PBEsol on HSE06 geometries gives the Ga_Hf-V_O complex in HZO in Pc, #7 (polar orthorhombic phase, Hf and Zr in alternate (001) planes, charge +2, spin 1/2, on the O site with 2 Hf and 1 Zr at a mean 2.11 Å, about C1 symmetry, nucleus: Zr with 7 O at 2.02 to 2.32 Å, 2.32 Å from the atom with the most spin) a quadrupolar coupling constant of ⁹¹Zr of -34.1 MHz and a spin density integrated over the atom's Voronoi cell of -0.009 electrons. PBEsol on HSE06 geometries predicts that Cr on Zr's site in monoclinic ZrO2 in P21/c (charge -2, spin 2, about C1 symmetry, nucleus: Zr with 7 O at 2.05 to 2.32 Å, 3.52 Å from the atom with the most spin) (remark: not checked against measurements) has a quadrupolar coupling constant of ⁹¹Zr of 22.5 MHz. DD-PBE0 on HSE06 geometries predicts that the V_O-V_O complex in zircon (ZrSiO4) (charge +1, spin 1/2, about C2v symmetry, nucleus: Zr with 7 O at 2.05 to 2.25 Å, 3.7 Å from the atom with the most spin, mean of 2 alike) (remark: not checked against measurements) has a quadrupolar coupling constant of ⁹¹Zr of -50.6 MHz.